aqueous-phase Si–O bond rupture by OH⁻ in a strained SiO<sub>2</sub> model (Si(OH)<sub>2</sub>-O unit of the Si(OH)<sub>2</sub>O(SiH<sub>2</sub>O) ring), 3 further explicit waters, etchant at 1 mol/L, associative path / PBE0-D3(BJ)/SMD//B3LYP-D4 (remark: this method missed its lab check) / Gibbs energy of the product complex relative to the separated reactants (25 °C) -115.9 kJ/mol
gaseous SnHBr3, name: tribromohydridotin / ωB97X-D3(BJ) / zero-point energy 0.265 eV / lowest harmonic wavenumber 72 cm-1 / highest harmonic wavenumber 2039 cm-1
zincblende indium monophosphide, substitutional I impurity at the P site, charge +2, no free-carrier scattering, 1e20 defects/cm³ / r2SCAN + T-matrix and Boltzmann transport (remark: this method missed its lab check on dopants that give free carriers; the defect's scattering is probably a little low) / lattice thermal conductivity at 300 K (with only the defect's force-constant change) 21.9 W/(m K)
gas-phase elimination of atomic bromine from NBr<sub>2</sub>⁺ yielding NBr⁺ / ωB97M-V//ωB97X-D3(BJ) (remark: not checked against measurements) / dissociation energy at 0 K 2.37 eV
dissociation of adsorbed SiHCl<sub>3</sub> into adsorbed SiCl<sub>3</sub> and H on F-covered, Si-terminated tetragonal MoSi<sub>2</sub>(112) (16.9 F nm⁻²), 1.24 nm² cell / RPBE//rev-vdW-DF2 (remark: the surface itself rearranges; the layer rearranges into a higher form than its reference, and a lower one may exist; may include a further rebuilding of the surface; further bonds break past the saddle; the reactant is unbound in this method, so this means little) / activation barrier from the adsorbed reactant 4.16 eV
pristine W(110), reaction HfCp(OMe)3 → Hf(OMe)3* + C5H5* (HfCp(OMe)3 = (cyclopentadienyl)trimethoxohafnium), 1.13 nm² cell / r2SCAN+rVV10 (remark: not checked against measurements) / reaction energy (from the separated reactants to the adsorbed products, with the surface annealed) -4.22 eV
aqueous cleavage of the Si-Si bond of Si(OH)-Si under the dimer of a nine-atom cage cut from Si(100) and capped with H (a cluster model of silicon) by water, 3 further explicit waters, in pure water, direct path with no adduct / PBE0-D3(BJ)/SMD//B3LYP-D4 (remark: this method missed its lab check) / Gibbs energy barrier at 25 °C (largest rise from the reactants or any minimum reached first) 90.3 kJ/mol / log10 of the Eyring rate per bond in s⁻¹ (25 °C, in pure water) -3.0
the gas-phase dissociative ionization e⁻ + CH2tBu → Me2C=CH2 + CH3⁺ + 2 e⁻, parent molecule: neopentyl radical / B2GP-PLYP-D3(BJ)//ωB97X-D3(BJ) (remark: not checked against measurements) / thermochemical threshold energy at 0 K 10.56 eV
OH-terminated disordered RuO<sub>2</sub> layer on Ru(0001) at 3.8 OH/nm², modelling native ruthenium oxide, reaction O-[C3H9Si]* + Ru(EtCp)2 → O-Ru(EtCp)* + [C3H9Si]EtCp (Ru(EtCp)2 = bis(ethylcyclopentadienyl)ruthenium) at a full inhibitor layer of (dimethylamino)trimethylsilane (bound by SiMe3(NMe2) + H* → SiC3H9* + C2H7N; 2.5 per nm²), less one molecule per cell,, 1.57 nm² cell, gas at 10 Pa / transition-state theory on r2SCAN+rVV10 (remark: not checked against measurements; a structure isn't fully relaxed; from a constrained structure, not a true saddle; one patch of a glass that a learned potential made; other bonds change too; the final products' energy is unknown; with estimated vibrations) / log10 of the net rate per site in s⁻¹, ignoring competing reactions (150 °C) -36.0 / log10 of the net rate per site in s⁻¹, ignoring competing reactions (250 °C) -29.5 / log10 of the net rate per site in s⁻¹, ignoring competing reactions (350 °C) -25.0
gaseous CuCp2 / ωB97M-V//PBE0-D3(BJ) / ground-state spin multiplicity 2
amorphous Al2O3 with 7.2 OH per nm², S atom (bonded to 3 O and C) of intact adsorbed MeSO3H, coverage 0.90 per nm² / PBEsol ΔSCF on r2SCAN+rVV10 geometries (remark: not checked against measurements; one small patch, and a learned potential made the glass; the surface is metastable, as it has a lower form; at best metastable, as a reacted form is lower) / core-level S 2p3/2 binding-energy shift (relative to S bonded to 3 O and C in gaseous MeSO3H) -0.62 eV
pristine Mo(110), reaction HBpin → B(pin)* + H* (HBpin = pinacolborane), 1.12 nm² cell, gas at 10 Pa / transition-state theory on r2SCAN+rVV10 (remark: this method missed its lab check on sticking probabilities) / log10 of the reverse rate constant in s⁻¹ (250 °C) 10.2 / log10 of the reaction probability per collision (250 °C) 0.0
gas-phase reaction SiH3CH3 → SiH2CH3 + H / RPBE//PBE0-D3(BJ) (remark: not checked against measurements) / reaction enthalpy at 298 K 356.4 kJ/mol
the gas-phase dissociation SiHBr2 → SiBr2 + H / B2GP-PLYP-D3(BJ)//ωB97X-D3(BJ) (remark: not checked against measurements) / bond dissociation energy at 0 K 2.01 eV
Cl-covered Si(100)-p(2×1) with all dimers doubly occupied (one Cl per dimer Si), C atom (in C4H8O; bonded to 3 H and C) of reacted butanal (inserted into a surface Si-Si bond), coverage 0.85 per nm² / HSE06 ΔSCF on r2SCAN+rVV10 geometries (remark: not checked against measurements; other products may be lower) / core-level C 1s binding-energy shift (relative to C bonded to 3 H and C in gaseous butanal) -0.85 eV
wurtzite AlN with 16.7% Mg and 16.7% Hf on the cation sublattice, (0001) film at -3% biaxial strain, one quasi-random Al32Mg8Hf8N48 cell / DFT-LDA (remark: not checked against measurements) / longitudinal sound speed along c at open circuit 8.05 km/s
gaseous TaCl4(NHMe)⁺, doublet, cation of: tetrachloro(methylamido)tantalum / ωB97X-D3(BJ) / Hirshfeld charge on the Ta atom 0.69 e / Hirshfeld charge on each Cl atom -0.01 e / Hirshfeld charge on the methylamido ligand 0.33 e / Hirshfeld spin population on the Ta atom 0.01 / Hirshfeld spin population on each Cl atom 0.01 / Hirshfeld spin population on the methylamido ligand 0.92
free pair of neutral chromium and technetium atoms, lowest electronic state found, classical scattering by the repulsive part of the potential, by centre-of-mass energy / scalar-relativistic PBE0 (remark: not checked against measurements) / momentum-transfer cross section (at 100 eV) 3.51 Å² / momentum-transfer cross section (at 300 eV) 2.31 Å² / momentum-transfer cross section (at 1000 eV) 1.34 Å² / momentum-transfer cross section (at 3000 eV) 0.700 Å²
amorphous SiO2 with 4.1 OH per nm², reaction O-H* + SiHCl3 → O-SiCl3* + H2, 1.45 nm² cell / optB88-vdW//r2SCAN+rVV10 (remark: r2SCAN+rVV10 missed its lab check on barriers; one patch of a glass that a learned potential made; the slab has a lower form) / activation barrier (from the adsorbed state) 1.41 eV / transition-state energy (relative to the separated reactants) 0.59 eV
amorphous In-Zn-O with In:Zn = 1:1, H atom (of a hydroxyl; nearest O at 0.970 and 2.49 Å; its O has Zn at 2.04 Å (which has 4 O), Zn at 2.05 Å (4 O), In at 2.24 Å (6 O)) at interstitial H (charge +1; as a hydroxyl; nearest metals Zn at 2.5 Å, Zn at 2.5 Å, In at 2.8 Å, In at 2.9 Å and In at 3.1 Å) / HSE06 on r2SCAN geometries (remark: such values missed their lab check, which had only other elements; a learned potential made the glass) / quadrupole coupling C_Q of ²H 0.286 MHz / field-gradient asymmetry η 0.03
lead-doped HfO<sub>2</sub> in the polar Pca2_1 phase, Pb on 6.25% of cation sites with compensating V_O on 3.12% of O sites, stress-free, one quasi-random Hf30Pb2O62 cell / HSE (remark: not checked against measurements) / lattice constant a 5.279 Å / lattice constant b 5.029 Å / lattice constant c 5.100 Å
RuOF<sub>4</sub>/Ru(0001) / detailed balance with unit sticking on RPBE//rev-vdW-DF2 (remark: the same calculation in rev-vdW-DF2 missed its lab check on binding energies) / log10 of the desorption rate constant in s⁻¹ (200 °C) -13.8 / log10 of the desorption rate constant in s⁻¹ (300 °C) -8.4 / log10 of the desorption rate constant in s⁻¹ (400 °C) -4.6
In-Ga-Zn oxide (amorphous, 4:1:1 metal atomic ratio), O atom (bonded to 3 In and 1 Zn; 3.04 Å from the defect) at interstitial H (charge +1; as a hydroxyl; nearest metals Zn at 2.3 Å, In at 2.6 Å, Ga at 2.7 Å, In at 2.7 Å and In at 2.9 Å) / HSE06 on r2SCAN geometries (remark: such values missed their lab check; a learned potential made the glass; includes a lasting rearrangement of the glass) / quadrupole coupling C_Q of ¹⁷O -1.97 MHz
CuAu-I Ga<sub>0.5</sub>Al<sub>0.5</sub>As, substitutional Ba impurity at the Ga site, an ordered alloy / r2SCAN with HSE06 band edges (remark: this method missed its lab check) / transition level above valence band (0/-1) 0.73 eV / transition level below conduction band (0/-1) 1.12 eV
protonolysis reaction SiBr<sub>4</sub>(g) + N<sub>2</sub>H<sub>4</sub>(g) → SiBr<sub>3</sub>NHNH<sub>2</sub>(g) + HBr(g) / r2SCAN-D4//ωB97X-D3(BJ) / reaction enthalpy at 298 K 1.9 kJ/mol
shorted FeCAP made of (001)-oriented Pca21 Hf<sub>0.5</sub>Zr<sub>0.5</sub>O<sub>2</sub> and (0001)-oriented, boron-terminated ZrB<sub>2</sub> electrodes, 8 cation planes thick, ordered alloy, AlB2-type ZrB2 strained to fit the film, abrupt single-domain model, polarization counted from cubic fluorite / r2SCAN+rVV10 (remark: not checked against measurements) / out-of-plane electric field in the film (negative if it opposes the polarization) 2.2 MV/cm
germanium (100) surface, 2×1 dimer reconstruction, with one hydrogen atom on each dimer atom, GeH4 adsorbed, 1.28 nm² cell / transition-state theory on ωB97M-V//r2SCAN+rVV10 (remark: not checked against measurements) / log10 of the rate constant of molecular desorption in s⁻¹ (150 °C) 12.0 / log10 of the rate constant of molecular desorption in s⁻¹ (250 °C) 12.4 / log10 of the rate constant of molecular desorption in s⁻¹ (350 °C) 12.6 / log10 of the rate constant of molecular desorption in s⁻¹ (450 °C) 12.8
low-density amorphous InGaZnO<sub>4</sub> (4.75 g/cm³), O atom (bonded to 1 In, 1 Ga and 1 Zn; 2.64 Å from the defect) at an O vacancy (charge 0; the missing O was bonded to 2 In, 1 Ga and 1 Zn; nearest metals Ga at 2.0 Å, Zn at 2.5 Å, In at 2.6 Å, In at 2.9 Å and Zn at 3.3 Å) / LAK on r2SCAN geometries (remark: such values missed their lab check; a learned potential made the glass) / quadrupole coupling C_Q of ¹⁷O 4.87 MHz
amorphous In-Ga-Zn oxide (In:Ga:Zn = 1:3:6), O atom (bonded to 1 Ga and 2 Zn at 1.81 to 1.89 Å), defect-free, quenched sample 4 / r²SCAN (remark: such values missed their lab check; a learned potential made the glass) / quadrupole coupling C_Q of ¹⁷O 4.98 MHz / field-gradient asymmetry η 0.59
substitutional La on the Hf site with a paired O vacancy at the 180° domain boundary on the (100) plane in polar Pca2₁ HfO<sub>2</sub>, with the tetragonal pattern reversed and the polar layers in register, charge +1, defect at (0, 0, 0) and (0.25, -0.25, -0.25) of the non-polar parent's cell, 3-fold O site, one defect per 51 Å² of wall, wall moving with oxygen crossing the cation plane / r2SCAN+rVV10 (remark: not checked against measurements; the wall slides freely from some places; uncorrected for its images' field, which can attract the wall) / highest overall climb for the wall to pass the defect (easier direction) 1.079 eV / highest overall climb for the wall to pass the defect (harder direction) 1.416 eV
Ag (Fm-3m), free-standing 0.62 nm thick (100) film, 3 atomic layers, 300 K, current along [001] / RPBE on rescaled r2SCAN geometries (remark: not checked against measurements) / ballistic conductance per width (Fermi level shifted by -0.2 eV) 6.23 G₀/nm / ballistic conductance per width (Fermi level shifted by -0.1 eV) 6.71 G₀/nm / ballistic conductance per width (Fermi level shifted by +0.1 eV) 7.24 G₀/nm / ballistic conductance per width (Fermi level shifted by +0.2 eV) 7.50 G₀/nm
scandium-doped ZrO<sub>2</sub> in the polar Pca2_1 phase, Sc on 12.5% of cation sites with compensating V_O on 3.12% of O sites, stress-free, one quasi-random Zr28Sc4O62 cell, single domain, axis 1 the long one and 3 along the polarization as counted from fluorite / r²SCAN (remark: not checked against measurements; the polar phase is strongly distorted) / piezoelectric constant d31 2.7 pm/V / piezoelectric constant d32 -5.2 pm/V / piezoelectric constant d15 -0.1 pm/V / piezoelectric constant d24 12.8 pm/V